First-principles data

1. Ag2CdPbS2Se2 (space group Fmm2): HSE06 hybrid DFT volume 27.2 Å³/atom
2. ordered GaTe0.5S0.5 (space group No. 186): rVV10 volume 27.0 Å³/atom
3. mercury zinc selenide (Hg2ZnSe3) (space group No. 8): PET-OMAD-S (machine-learned potential) volume 26.6 Å³/atom
4. La-Ag-Cu-Zn compound LaAgCuZn3 (space group No. 38): r²SCAN+D4 volume 17.8 Å³/atom
5. Cd-Ir-Zn compound CdIrZn2 (space group No. 119): DFT (PBEsol) volume 14.9 Å³/atom
6. calcium gold bismuth phosphide (Ca4Au2BiP) (space group No. 10): HISS volume 25.2 Å³/atom
7. Ir-Cu-Al compound IrCu4Al5 (space group No. 83): DFT-LDA volume 12.7 Å³/atom
8. C11b AlCr2 (space group No. 139), +1.6% biaxial strain in the (110) plane: MS2 volume 12.5 Å³/atom
9. ordered Zr0.5Hf0.5C (space group No. 160): PBEsol0 volume 15.9 Å³/atom
10. NPTi2 (space group No. 194): OFR2 volume 12.0 Å³/atom
11. Hf-Cu-Ga compound HfCuGa (space group No. 187): PET-OMat-S (machine-learned potential) volume 16.4 Å³/atom
12. Sr2IrPtN2 (space group Pmmm): DFT-LDA volume 17.7 Å³/atom